Simulation summary

rev-vdW-DF2//r2SCAN+rVV10 run on amorphous SiO2 with 4.1 OH per nm², etch step (*O)SiF3 + HCl(g) → *OH + SiClF3(g) (HCl breaking the last Si-O back bond; once the site has reacted with 2 HF), at a site where one Si atom starts bonded to F at 1.56, F at 1.57, F at 1.57, O at 1.60 Å, 1.45 nm² cell (remark: r2SCAN+rVV10 missed its lab check on barriers; one patch of a glass that a learned potential made; one site of one small amorphous model; the surface is metastable, as it has a lower form) finished: activation energy Ea, referenced to the adsorbed state = 1.28 eV, transition-state energy relative to the separated reactants = 0.91 eV, Ea,rev (from the adsorbed products) = 0.82 eV
HSE06-D3(BJ)//r2SCAN+rVV10 run on Si(110) surface with each topmost Si atom capped by one hydrogen atom, reaction Si2H6 → SiH2(SiH3)* + H* (opening one of the surface's Si-Si bonds), supercell area of 1.25 nm² (remark: r2SCAN+rVV10 missed its lab check on barriers) finished: activation energy Ea referenced to the adsorbed state = 2.50 eV, transition-state energy relative to the separated reactants = 2.16 eV